First-principles data

With PBEsol, we obtain for AlCuNiMo (P4mm) (under biaxial strain of -2% in the (100) plane) a DOS within ~0.2 eV of EF of 0.512 states/eV per atom, a ⟨vF⟩ of 4.599 10⁵ m/s, an E_strained − E_unstrained of 8.826 meV per atom and a mean in-plane stress (negative in compression) of -5.303 GPa.